Simulation summary

Q: What does DFT (PBEsol) give for the band of the Si-O stretch of O bonded to two Hf and Si (mixed with the skeletal bend at Si bonded to three C and O; one mode per cell) at the reacting site after the step O-H* + SiMe3(NMe2) → O-SiMe3* + HNMe2 on hydroxylated m-HfO2(-111) with 2.3 terminal and 2.3 bridging OH groups per nm² (1.3 nm² supercell) (remark: not checked against measurements; the product may have lower forms; rough, from few k-points)?
A: The infrared intensity (per cell, summed over both in-plane directions) is 6.8 km/mol.

Q: What does r2SCAN meta-GGA give for lithium at the titanium position (Li_Ti) in titanium disilicide (Fddd, No. 70)?
A: The Bader charge of Li is 0.85 e, the magnetic moment of Li is 0.0 μB, the relaxation volume is 1.3 Å³, the shortest Li-Si distance is 2.55 Å and the shortest Li-Ti distance is 3.21 Å.

Task: estimate the HSE06 on r²SCAN geometries result for an O atom (bonded to 3 Ga at 1.89 to 1.91 Å) in amorphous oxide with a metal composition of In:Ga:Zn = 1:1:2 (undefected host, quenched structure no. 2) (remark: such values missed their lab check; a learned potential made the glass).
Answer: quadrupole coupling C_Q of ¹⁷O 5.78 MHz

Task: estimate the r²SCAN-D4//ωB97X-D3(BJ) result for the gas-phase dissociative electron attachment e⁻ + MoO2Cl(OEt) → MoO2(OEt)⁻ + Cl (remark: not checked against measurements).
Answer: thermochemical threshold energy at 0 K 2.87 eV

Q: What does scalar-relativistic r²SCAN give for an isolated pair of neutral He and Cd atoms (lowest electronic state found, positive if the Cd end is positive)?
A: The dipole moment (0.07 Å apart) is -0.09 D, the dipole moment (0.1 Å apart) is -0.05 D, the dipole moment (0.125 Å apart) is -0.05 D, the dipole moment (0.15 Å apart) is -0.06 D, the dipole moment (0.2 Å apart) is -0.05 D and the dipole moment (0.25 Å apart) is 0.00 D.

Q: What does B2GP-PLYP-D3(BJ)//ωB97X-D3(BJ) give for the gas-phase dissociative ionization e⁻ + TiCl2(NMe2)2 → TiCl2(NMe2)⁺ + NMe2 + 2 e⁻ (remark: not checked against measurements)?
A: The thermochemical threshold energy at 0 K is 10.77 eV.

Task: estimate the r2SCAN meta-GGA result for a hydrogen interstitial (H_i) in iridium monosilicide (Pnma, No. 62) (preferred site before zero-point correction, H with 2 Ir and 2 Si as neighbors).
Answer: Bader charge of H -0.14 e and Bader volume of H 3.0 Å³

Q: What does r²SCAN+rVV10 give for polar o-Hf0.25Zr0.75O2 with 3.12% of the cations replaced by Ce (stress-free, Zr24Hf7CeO64 SQS supercell, one configuration)?
A: The volume per cation site is 33.95 Å³ and the mean polar displacement of the anions from their fluorite sites is 0.285 Å.